{"compound": "Zn5Li6O8", "space_group": "F222, #22", "method": "r²SCAN", "energy of formation [eV per atom]": -1.72}
{"compound": "UTi2Ta2N5", "space_group": "R-3m", "method": "r²SCAN", "energy of formation [eV per atom]": -1.59}